Simulation summary

r2SCAN meta-GGA gives Cl substituting for F in RaMoF6 (R-3m) (1 in 18) a net spin moment of the cell of 6 μB and a largest spin moment on one atom of 1.249 μB. MACE-MPA-0 (machine-learned potential) gives a neutral vacant arsenic site (Va_As) (site 7 of 8) in monoclinic ordered In0.125Ga0.375Al0.5As (Pm, No. 6) (64-atom cell, from the pure elements) a formation energy of 2.53 eV. rVV10 predicts that a substitutional bismuth impurity at the tungsten site (Bi_W) (site 1 of 2) in triclinic NbW2MoS8 (P1, No. 1) (1 in 6) has a substitution energy of 4.35 eV. r2SCAN+rVV10 predicts that the (0 0 1) monoclinic Ir2Co surface (C2/m, No. 12) (12.0 Å film) has a density of states within about 0.2 eV of the Fermi level of 1.054 states/eV per atom, a spin polarisation near the Fermi level of -6.59 % and a largest spin moment on one atom of 2.113 μB. HSE06 hybrid DFT gives a substitutional silver impurity at the indium site (Ag_In) (site 2 of 3) in orthorhombic ordered Mg0.5Zn1.5LaIn2 (C222, No. 21) (1 in 12) a density of states within about 0.4 eV of the Fermi level of 0.307 states/eV per atom. HSE06 hybrid DFT gives a substitutional lead impurity at the niobium site (Pb_Nb) in D022 NbPd3 (1 in 9) a density of states within about 0.4 eV of the Fermi level of 0.340 states/eV per atom. revTPSS gives the (11-20) trigonal SrSn2Te3 surface (P-3m1, No. 164) (11.3 Å film) an electron affinity of 3.49 eV. DFT-LDA gives the (1 1 0) tetragonal IrRh2Pt surface (P4/mmm, No. 123) (5.7 Å film) a work function of 5.36 eV. r2SCAN meta-GGA predicts that a neutral vacant palladium site (Va_Pd) (site 1 of 2) in tetragonal CrPtPd6 (P4/mmm, No. 123) (32-atom cell) has a mean outward shift of the defect site's first shell of neighbours of -0.055 Å and a largest shift of a host atom of 0.065 Å. r2SCAN meta-GGA predicts that a neutral tin interstitial (Sn_i) in trigonal TiSnPt2S8 (P3m1, No. 156) (36-atom cell, from the pure elements) (remark: doubtful: it includes the strain energy of another functional's geometry) has a formation energy of 0.83 eV. DFT (PBEsol) gives the (1 0 1) tetragonal La4YSn3 surface (I4/mcm, No. 140) (13.9 Å film) a surface energy of 0.97 J/m2. r2SCAN meta-GGA gives the (11-20) rhombohedral ordered CdS0.75Te0.25 surface (R3m, No. 160) (8.5 Å film) an ionization potential of 5.88 eV. rMS-RPBEl gives a substitutional ruthenium impurity at the aluminum site (Ru_Al) (site 2 of 2) in D022 VAl3 (1 in 27) a density of states within about 0.4 eV of the Fermi level of 0.492 states/eV per atom. r2SCAN+D4 predicts that the (11-20) surface of KInO2 (P63/mmc) (8.3 Å film) has an electron affinity of 2.08 eV. DFT-LDA gives YAlSn2 (P4/mmm) a density of states within about 0.4 eV of the Fermi level of 0.444 states/eV per atom. HSE06 hybrid DFT predicts that a substitutional tin impurity at the antimony site (Sn_Sb) in A15 V3Sb (Pm-3n, No. 223) (1 in 8) has a substitution energy of 0.69 eV.